First-principles data

When MgCdS2 [No. 65] is calculated with r²SCAN+rVV10, the density ρ is 3.36 g cm⁻³ and the cohesive energy Ec is 3.50 eV/atom.

We ran r2SCAN on LiNi2Si [Fm-3m] and found that its density ρ is 6.13 g cm⁻³, its cohesive energy Ec is 4.37 eV/atom and its density of states at the Fermi level is 0.54 per eV per atom.

When NaTl2AlF6 [No. 225] is calculated with r2SCAN, the density ρ is 6.63 g cm⁻³, the energy relative to the most stable decomposition products is -29 meV/atom and the cohesive energy Ec is 4.40 eV/atom.

Experimentally, NaAlO2 (β, Pna21) has a density of 2.693 g/cm³. We ran PBEsol on gamma-sodium aluminum dioxide and found that its density ρ is 2.71 g cm⁻³.